DFT results

When HgCd₃Te₄ (210) (P4̄3m) is calculated with r2SCAN+rVV10, the surface energy is 0.4 J/m2.